Simulation summary

TiHf3S8 (space group #10); SevenNet-0+D3(BJ) (machine-learned potential); modulus of rigidity (Hill average) 25.74 GPa; VRH Young's modulus 64.95 GPa; ν (Hill average) 0.262
Cu3Co (space group #63); MACE-MPA-0 (machine-learned potential); modulus of rigidity (Hill average) 54.22 GPa; VRH Young's modulus 143.7 GPa; ν (Hill average) 0.325; polycrystalline longitudinal sound velocity 4.876 km/s; transverse wave speed cT in a polycrystalline solid 2.481 km/s; Debye temperature from elastic constants 364.0 K
NbTaNa2O6 (space group #146); SevenNet-0 (machine-learned potential); modulus of rigidity (Hill average) 51.33 GPa; VRH Young's modulus 133.4 GPa; C11 199.0 GPa; C12 70.31 GPa; C13 69.12 GPa; C33 184.4 GPa
Ti6WTaC8 (space group #10); SevenNet-l3i5 (machine-learned potential); modulus of rigidity (Hill average) 161.0 GPa; VRH Young's modulus 400.0 GPa; frequency of the highest optical mode at Γ in the computed cell 708.4 cm⁻¹; mixing enthalpy with respect to R-3m WTi3C4 and R-3m TaTi3C4 4.195 meV atom⁻¹; ν (Hill average) 0.242; polycrystalline longitudinal sound velocity 7.960 km/s
Zn6SeS2Te3 (space group #157); PET-MAD-S 1.6 (machine-learned potential); modulus of rigidity (Hill average) 26.78 GPa; VRH Young's modulus 69.35 GPa; frequency of the highest optical mode at Γ in the computed cell 296.0 cm⁻¹; mixing enthalpy with respect to P3m1 Zn2SeTe and P3m1 Zn2STe -0.986 meV atom⁻¹
NaInF4 (space group R-3m); PBE; modulus of rigidity (Hill average) 23.43 GPa; VRH Young's modulus 62.25 GPa; C11 105.1 GPa; C12 63.16 GPa; C13 35.90 GPa
InSc5N6 (space group #12); PET-OMAD-S+D3(BJ) (machine-learned potential); modulus of rigidity (Hill average) 146.4 GPa; VRH Young's modulus 354.5 GPa
Ta3Nb3CN5 (space group Pm); MACE-MPA-0 (machine-learned potential); modulus of rigidity (Hill average) 95.26 GPa; VRH Young's modulus 259.7 GPa; frequency of the highest optical mode at Γ in the computed cell 575.2 cm⁻¹; mixing enthalpy with respect to Pm TaNbN2 and Pm TaNbC2 -2.227 meV atom⁻¹; ν (Hill average) 0.363; polycrystalline longitudinal sound velocity 6.399 km/s
Fe3NiSb3As5 (space group Pm); PET-OMat-S (machine-learned potential); modulus of rigidity (Hill average) 55.35 GPa; VRH Young's modulus 139.9 GPa; frequency of the highest optical mode at Γ in the computed cell 306.9 cm⁻¹; mixing enthalpy with respect to P2/m Fe3NiSb8 and P2/m Fe3NiAs8 47.18 meV atom⁻¹; ν (Hill average) 0.264; polycrystalline longitudinal sound velocity 4.758 km/s
Y2PN (space group #123); WC; modulus of rigidity (Hill average) 82.09 GPa; VRH Young's modulus 198.3 GPa; mixing enthalpy with respect to Fm-3m YN and Fm-3m YP 337.7 meV atom⁻¹; ν (Hill average) 0.208; polycrystalline longitudinal sound velocity 6.657 km/s; transverse wave speed cT in a polycrystalline solid 4.042 km/s
GaInPAs (space group #25); PBEsol; modulus of rigidity (Hill average) 36.40 GPa; VRH Young's modulus 92.63 GPa; ν (Hill average) 0.272; polycrystalline longitudinal sound velocity 4.808 km/s; transverse wave speed cT in a polycrystalline solid 2.689 km/s; Debye temperature from elastic constants 309.2 K
galena (PbS) (space group #225); r2SCAN; modulus of rigidity (Hill average) 31.58 GPa; VRH Young's modulus 80.04 GPa; C11 135.4 GPa; C12 18.27 GPa; C44 20.35 GPa; ν (Hill average) 0.267; vs measured: shear modulus = 33 GPa (cubic, polycrystal, 293 K, isotropic average from single-crystal data), Young's modulus = 84 GPa (cubic, 293 K, polycrystal average from single-crystal data), C11 = 127 GPa (galena, single crystal, 298 K), C12 = 29.8 GPa (cubic), C44 = 24.8 GPa (300 K), Poisson's ratio = 0.27 (polycrystal)
AlB3N2P2 (space group #44); PET-OMat-S (machine-learned potential); modulus of rigidity (Hill average) 27.51 GPa; VRH Young's modulus 66.21 GPa; ν (Hill average) 0.203; polycrystalline longitudinal sound velocity 5.923 km/s; transverse wave speed cT in a polycrystalline solid 3.615 km/s; Debye temperature from elastic constants 484.9 K
Sn2Zn3MgO8 (space group #166); rigid-ion Morse (force field); modulus of rigidity (Hill average) 49.87 GPa; VRH Young's modulus 135.2 GPa; mixing enthalpy with respect to Fd-3m Zn2SnO4 and Fd-3m Mg2SnO4 0.675 meV atom⁻¹; ν (Hill average) 0.355; polycrystalline longitudinal sound velocity 6.016 km/s; transverse wave speed cT in a polycrystalline solid 2.851 km/s
AlSc2Ga3N6 (space group #157); PBEsol; modulus of rigidity (Hill average) 71.66 GPa; VRH Young's modulus 188.7 GPa; C11 285.1 GPa; C12 134.1 GPa; C13 119.6 GPa
NbTi2Zr2N5 (space group #12); PET-MAD-S 1.6 (machine-learned potential); modulus of rigidity (Hill average) 131.9 GPa; VRH Young's modulus 332.8 GPa